Computed values

Crystal; Space group; System; Method; Remark; Result
manganese zinc oxide (MnZnO2); P3m1, No. 156; +1.5% biaxial strain in the (0001) plane; PBEsol; -; net magnetic moment 1.24 μB per atom
Pb2TiSnO6; P4mm; -0.5% uniaxial strain along [001]; PBEsol; -; "lattice constant a 3.998 Å; lattice constant c 8.134 Å; density 8.645 g/cm³; mean distance to the nearest neighbour 2.081 Å; shortest distance from O to its first shell of neighbours 1.819 Å; longest distance from O to its first shell of neighbours 2.083 Å"
NaCu2 intermetallic; Fd-3m, No. 227; -; PBEsol; "doubtful; without LO-TO splitting"; highest zone-center phonon frequency 248 cm⁻¹
manganese phosphorus trisulfide; -; 2D form, on the lattice of MnPSe3; HSE06; -; net magnetic moment 1.00 μB per atom